First-principles data

DFT-LDA predicts that Co₅Pt₆ in Immm (remark: doubtful: it includes the strain energy of another functional's geometry) has an E_form of 0.1 eV atom⁻¹. HSE gives InGaAl₄Bi₂Sb₄ in Cm an E_form of -0.2 eV atom⁻¹. r²SCAN gives Ba2TiNbO6 in P4/mmm an E_form of -3.3 eV atom⁻¹. DFT-LDA predicts that SrAl₂SnO₆ in P3̄m1 (remark: doubtful: it includes the strain energy of another functional's geometry) has an E_form of -2.7 eV atom⁻¹.